Rb₂HOBr in No. 11
functional: PBEsol
heat of formation: -1.5 eV atom⁻¹